Simulation summary

Crystal & System & Functional & Remark & Result \\
\hline
amorphous In-Ga-Zn oxide (In:Ga:Zn = 5:1:6) & O vacancy holding two H (charge +2) & r2SCAN & not checked against measurements; a learned potential made the glass; with the core hole its sign may differ; some sites include a lasting rearrangement of the glass & scatter (1σ) of the initial-state O 1s binding-energy shift (among 7 sites, each averaged over the O other than a hydroxyl's within 4 Å of the defect, relative to the same atoms without it) 0.10 eV \\
amorphous InGaZnO$_4$ & O vacancy holding one H (charge -1; with two electrons trapped on metals) & r2SCAN & not checked against measurements; a learned potential made the glass; with the core hole its sign may differ; most sites may ionize in a larger cell; some sites aren't minima in HSE06; some sites include a lasting rearrangement of the glass; most sites are probably less stable than at charge +1 & scatter (1σ) of the initial-state O 1s binding-energy shift (among 66 sites, each averaged over the O within 4 Å of the defect, relative to the same atoms without it) 0.09 eV \\